ceria (CeO2), sodium at an interstitial site (Na(i)) | r²SCAN | Bader charge on Na for defect charge state q = +1 0.84 e
bare Ge(111), with adatoms and rest atoms (2×2), etch step NF3(g) → F (on 1 Ge) + NF2 (near the surface, with no covalent bond to it) (NF3 breaking its N-F bond), 1.66 nm² surface cell | rev-vdW-DF2//r²SCAN+rVV10 (remark: not checked against measurements) | reactant adsorption energy before reaction (negative means binding) -0.16 eV
reaction Mo(N(CH3)2)4(g) + 16/3 O3(g) → Mo(s) + 8 CO2(g) + 12 H2(g) + 2 N2(g) | ωB97M(2) with measured sublimation enthalpies (remark: the same calculation in ωB97M-V missed its lab check) | heat of reaction at 298 K (ΔH) -42.82 eV
reaction Ru(chd)(CO)3* + O* → Ru(cyclo[CH2CHCHCHCHCH])(CO)3* + OH* on Ru(10-11), chd: 1,3-cyclohexadiene | harmonic transition-state theory on optB88-vdW//rev-vdW-DF2 (remark: the same calculation in rev-vdW-DF2 missed its lab check on barriers; a lower path, on which other bonds change too, may exist) | lg(kf/s⁻¹) at 200 °C, site-normalised, unit coverages -3.0 | lg(kf/s⁻¹) at 300 °C, site-normalised, unit coverages -0.3 | lg(kf/s⁻¹) at 400 °C, site-normalised, unit coverages 1.7 | log10(k_rev/s⁻¹) at 300 °C, per site at unit coverages 0.2